Simulation summary

| compound | space group | case | theory | remark | calculated smallest direct gap [eV] | expt. |
|---|---|---|---|---|---|---|
| InAlAsSb(112̄0) surface | R3m | 6.5 Å film | revPBE+D3 | - | 0.262 | - |
| Mo₂SSe₃ | P2/m | 2D form, 3 layers | LAK | - | 1.464 | - |
| CsSrBr3 | Pnma | (100) surface, 8.4 Å film | HSE06@PBE | - | 5.362 | - |
| PbSnS₂(010) surface | Amm2 | 10.3 Å film | HSE06@PBE | doubtful | 1.637 | - |
| HfSiO4 | P21/c | (001) surface, 7.5 Å film | HSE06@PBE | - | 4.931 | - |
| CaTe | - | (110) film, about 9 Å thick, with Mg for the outermost Ca | HSE06 | - | 1.622 | - |
| silicon carbide | P6̄m2 | 2D form, 3 layers | r2SCAN | - | 2.296 | bulk SiC (3C, F-43m): smallest direct gap = 6.0 eV (298 K) |
| Cd₂HgSeTe₂(112̄0) surface | P3m1 | 6.8 Å film | HSE06 | - | 1.817 | - |